Simulation summary

initial complex of Ta(CH₃)₃Cl₂ with Ga(CH₃)₃ on the gas-phase ligand-exchange pathway to Ta(CH₃)₄Cl + Ga(CH₃)₂Cl, spin singlet / ωB97X-D3(BJ) / S − ΣS(free reactants) at 298 K, 1 bar -228.5 J/(mol K) / length of the additional Ta-Ga bond between the two reactants 2.81 Å / Mayer bond order of the extra tantalum–gallium bond connecting the two reactant fragments 0.17 / length of the additional Ta-C bond between the two reactants 2.76 Å / Mayer bond order of the extra tantalum–carbon bond connecting the two reactant fragments 0.28 / net Hirshfeld charge on the first reactant moiety -0.07 e
pre-reaction complex of the gas-phase protolysis Ga(C₂H₅)₃ + CH₃SH → Ga(C₂H₅)₂(CH₃S) + C₂H₆, spin singlet / ωB97X-D3(BJ) / S − ΣS(free reactants) at 298 K, 1 bar -165.6 J/(mol K) / net Hirshfeld charge on the first reactant moiety -0.25 e
pre-reactive complex of the gas-phase protonolysis reaction MoOF₄ + (CH₃)₂NNH₂ -> MoO(CH₃N(CH₃)NH)F₃ + HF, spin singlet / ωB97X-D3(BJ) / S − ΣS(free reactants) at 298 K, 1 bar -174.6 J/(mol K) / net Hirshfeld charge on the first reactant moiety -0.14 e
intermediate in the gas-phase ligand-exchange reaction Ir(CH₃)F₅ + Al(CH₃)₃ → Ir(CH₃)₂F₄ + Al(CH₃)₂F, S = 3/2, reacting bonds limited to Ir-F (old) and Al-F (new) / ωB97X-D3(BJ) / S − ΣS(free reactants) at 298 K, 1 bar -128.7 J/(mol K) / length of the additional F-Al bond between the two reactants 1.90 Å / Mayer bond order of the extra fluorine–aluminum bond connecting the two reactant fragments 0.47 / net Hirshfeld charge on the first reactant moiety -0.11 e / spin density summed over the first reactant's atoms 2.03
the product complex of the gas-phase silylation Sn(N(CH3)2)4 + SiH4 → Sn(N(CH3)2)3(SiH3) + HN(CH3)2, singlet / ωB97X-D3(BJ) / S − ΣS(free reactants) at 298 K, 1 bar -120.4 J/(mol K) / net Hirshfeld charge on the first reactant moiety -0.07 e
intermediate in the gas-phase ligand-exchange reaction RhCl(CO)₂ + GeH₄ → RhH(CO)₂ + GeH₃Cl, singlet, Rh–Cl not yet broken, Rh–H already formed, no other reacting bond present / ωB97X-D3(BJ) / S − ΣS(free reactants) at 298 K, 1 bar -141.9 J/(mol K) / length of the additional Rh-Ge bond between the two reactants 2.40 Å / Mayer bond order of the extra rhodium–germanium bond connecting the two reactant fragments 0.86 / net Hirshfeld charge on the first reactant moiety 0.03 e
pre-reaction complex of the gas-phase protolysis VCl₄ + N₂H₄ → V(NH₂NH)Cl₃ + HCl, doublet state / ωB97X-D3(BJ) / S − ΣS(free reactants) at 298 K, 1 bar -150.2 J/(mol K) / net Hirshfeld charge on the first reactant moiety -0.25 e / spin density summed over the first reactant's atoms 1.00
entrance complex for the Ga(CH₂)(CH₃)₂ + HBr abstraction channel of the gas-phase Br + Ga(CH₃)₃ reaction, doublet state / ωB97X-D3(BJ) / S − ΣS(free reactants) at 298 K, 1 bar -97.5 J/(mol K) / length of the additional Ga-Br bond between the two reactants 2.33 Å / Mayer bond order of the extra gallium–bromine bond connecting the two reactant fragments 0.96 / net Hirshfeld charge on the first reactant moiety 0.28 e / spin density summed over the first reactant's atoms 0.96
intermediate of the gas-phase ligand exchange Pt(CH3)2(cod) + SiH(CH3)3 → PtH(CH3)(cod) + Si(CH3)4, singlet, whose only reacting bonds are the old Pt-C and the new Pt-H; cod: 1,5-cyclooctadiene / ωB97X-D3(BJ) / S − ΣS(free reactants) at 298 K, 1 bar -191.4 J/(mol K) / length of the additional Pt-Si bond between the two reactants 2.32 Å / Mayer bond order of the extra platinum–silicon bond connecting the two reactant fragments 0.85 / net Hirshfeld charge on the first reactant moiety 0.11 e
the reactant complex of the gas-phase ligand exchange Sb(N(CH3)2)3 + BH3 → SbH(N(CH3)2)2 + BH2N(CH3)2, singlet / ωB97X-D3(BJ) / S − ΣS(free reactants) at 298 K, 1 bar -169.3 J/(mol K) / net Hirshfeld charge on the first reactant moiety 0.39 e
product complex of the gas-phase ligand exchange Mo(CH2CHCH2)Cp(CO)2 + SiH2I2 → MoCpI(CO)2 + SiH2ICH2CHCH2, spin singlet / ωB97X-D3(BJ) / S − ΣS(free reactants) at 298 K, 1 bar -177.6 J/(mol K) / net Hirshfeld charge on the first reactant moiety 0.21 e
pre-reaction complex of the gas-phase protolysis In(CH₃O)(CH₃)₂ + CH₃OH → In(CH₃O)₂(CH₃) + CH₄, spin singlet / ωB97X-D3(BJ) / S − ΣS(free reactants) at 298 K, 1 bar -157.3 J/(mol K) / length of the additional O-H bond between the two reactants 1.74 Å / Mayer bond order of the extra oxygen–hydrogen bond connecting the two reactant fragments 0.12 / net Hirshfeld charge on the first reactant moiety -0.08 e